First-principles data

With MACE-MPA-0 (machine-learned potential), we obtain for trigonal Ta2W3Mo4 (space group P-3m1) an elastic constant C44 of 153.8 GPa, a Poisson's ratio (Hill average) of 0.332, a longitudinal speed of sound in a polycrystal of 5.855 km/s, a transverse speed of sound in a polycrystal of 2.934 km/s and an elastic Debye temperature of 386.4 K.
Calculations on tetragonal Ta2Hf2Ru (space group I4/mmm) with MACE-MPA-0 (machine-learned potential) yield an elastic constant C44 of 73.54 GPa, a Poisson's ratio (Hill average) of 0.361, a longitudinal speed of sound in a polycrystal of 3.962 km/s, a transverse speed of sound in a polycrystal of 1.849 km/s and an elastic Debye temperature of 233.1 K.
Calculations on WPt8 (space group I4/mmm) with EAM (force field) yield an elastic constant C44 of 64.70 GPa, a Poisson's ratio (Hill average) of 0.405, a longitudinal speed of sound in a polycrystal of 3.863 km/s, a transverse speed of sound in a polycrystal of 1.541 km/s and an elastic Debye temperature of 209.2 K.
With SevenNet-l3i5 (machine-learned potential), we obtain for tetragonal FeNiP (space group P4/nmm) an elastic constant C44 of 43.21 GPa, a Poisson's ratio (Hill average) of 0.370, a longitudinal speed of sound in a polycrystal of 5.940 km/s, a transverse speed of sound in a polycrystal of 2.697 km/s and an elastic Debye temperature of 409.0 K.
Calculations on cubic YCo2Sn (space group Fm-3m) with DFT-HSE06 (remark: doubtful) yield an elastic constant C44 of 56.52 GPa, a Poisson's ratio (Hill average) of 0.269, a longitudinal speed of sound in a polycrystal of 4.595 km/s, a transverse speed of sound in a polycrystal of 2.584 km/s and an elastic Debye temperature of 325.0 K.
With PET-OMAD-S (machine-learned potential), we obtain for trigonal KScTe2 (space group P-3m1) an elastic constant C44 of 19.76 GPa, a Poisson's ratio (Hill average) of 0.240, a longitudinal speed of sound in a polycrystal of 3.570 km/s, a transverse speed of sound in a polycrystal of 2.089 km/s and an elastic Debye temperature of 218.3 K.
With SevenNet-l3i5 (machine-learned potential), we obtain for Ag2CuGeS4 (space group I-4) an elastic constant C44 of 17.48 GPa, a Poisson's ratio (Hill average) of 0.401, a longitudinal speed of sound in a polycrystal of 4.054 km/s, a transverse speed of sound in a polycrystal of 1.646 km/s and an elastic Debye temperature of 199.7 K.
With PET-OMAD-S (machine-learned potential), we obtain for In5As2Sb3 (space group R3m) an elastic constant C44 of 19.19 GPa, a Poisson's ratio (Hill average) of 0.301, a Vickers hardness (empirical estimate) of 3.180 GPa, a longitudinal speed of sound in a polycrystal of 3.618 km/s, a transverse speed of sound in a polycrystal of 1.931 km/s and an elastic Debye temperature of 202.2 K.
With SevenNet-0 (machine-learned potential), we obtain for Mo5CuAl2 (space group P-4m2) an elastic constant C44 of 51.59 GPa, a Poisson's ratio (Hill average) of 0.341, a longitudinal speed of sound in a polycrystal of 6.002 km/s, a transverse speed of sound in a polycrystal of 2.946 km/s and an elastic Debye temperature of 398.3 K.
With PET-MAD-S 1.6+D3(BJ) (machine-learned potential), we obtain for trigonal Al6N5P (space group P31m) an elastic constant C44 of 98.24 GPa, a Poisson's ratio (Hill average) of 0.251, a longitudinal speed of sound in a polycrystal of 10.11 km/s, a transverse speed of sound in a polycrystal of 5.827 km/s and an elastic Debye temperature of 850.5 K.
Calculations on rhombohedral SrIrGe2 (space group R-3m) with PET-OMAD-S (machine-learned potential) yield an elastic constant C44 of 40.53 GPa, a Poisson's ratio (Hill average) of 0.340, a longitudinal speed of sound in a polycrystal of 3.701 km/s, a transverse speed of sound in a polycrystal of 1.824 km/s and an elastic Debye temperature of 222.1 K.
Calculations on rhombohedral CaHg4S3Te2 (space group R3m) with PET-MAD-S 1.6 (machine-learned potential) yield an elastic constant C44 of 2.25 GPa and a Poisson's ratio (Hill average) of 0.413.